r²SCAN run on tetragonal intermetallic HfCr2Pt9 [P4/mmm] finished: Cr atomic magnetic moment μ(Cr) = 3.17 μ_B
r2SCAN+U run on monoclinic K2InNpBr6 (potassium indium neptunium bromide) [P21/c] finished: Np atomic magnetic moment μ(Np) = 3.78 μ_B
r2SCAN+U run on trigonal LiSrPuBr6 (lithium strontium plutonium bromide) [P-31c] finished: Pu atomic magnetic moment μ(Pu) = 4.81 μ_B
r2SCAN+U run on triclinic Ca2Cr(PO4)2·2H2O [P-1] finished: Cr atomic magnetic moment μ(Cr) = 3.13 μ_B
r²SCAN run on tetragonal Ba4GeP [I41/amd] finished: Ba atomic magnetic moment μ(Ba) = 0.05 μ_B, Ge atomic magnetic moment μ(Ge) = -0.05 μ_B
r2SCAN+U run on CdPuF5 [C2/c] finished: Pu atomic magnetic moment μ(Pu) = 4.34 μ_B
r²SCAN run on rhombohedral intermetallic ZrTaMn4 [R3m] finished: Zr atomic magnetic moment μ(Zr) = -0.42 μ_B, Ta atomic magnetic moment μ(Ta) = -0.68 μ_B
r2SCAN+rVV10 run on monoclinic NaTl3U2Te6 (sodium thallium uranium telluride) [C2/m] finished: U atomic magnetic moment μ(U) = 2.22 μ_B
r²SCAN run on monoclinic Sr2GaAsN [P21/m] finished: As atomic magnetic moment μ(As) = 0.04 μ_B, N atomic magnetic moment μ(N) = 0.03 μ_B
r²SCAN run on orthorhombic intermetallic NbNiRuPt [Pmmm] finished: Nb atomic magnetic moment μ(Nb) = -0.10 μ_B, Ni atomic magnetic moment μ(Ni) = 0.51 μ_B, Ru atomic magnetic moment μ(Ru) = 0.29 μ_B, Pt atomic magnetic moment μ(Pt) = 0.12 μ_B
r²SCAN run on monoclinic intermetallic Ce6PuMg2 [C2/m] finished: Pu atomic magnetic moment μ(Pu) = -0.13 μ_B, Mg atomic magnetic moment μ(Mg) = 0.04 μ_B
r²SCAN run on cubic intermetallic TiMn2Fe [F-43m] finished: Ti atomic magnetic moment μ(Ti) = 0.18 μ_B, Fe atomic magnetic moment μ(Fe) = 1.34 μ_B
r²SCAN run on Cs2LaCu3F12 [R-3m] finished: Cu atomic magnetic moment μ(Cu) = 0.96 μ_B
r2SCAN+U run on monoclinic TlCuGaF6 (thallium copper gallium fluoride) [C2] finished: Cu atomic magnetic moment μ(Cu) = 0.81 μ_B
r²SCAN run on cubic Sr2InRhO6 (strontium indium rhodium oxide) [Fm-3m] finished: Rh atomic magnetic moment μ(Rh) = 0.92 μ_B, O atomic magnetic moment μ(O) = 0.13 μ_B
r2SCAN+U run on AgCu2SiF8 [P-1] finished: Cu atomic magnetic moment μ(Cu) = 0.41 μ_B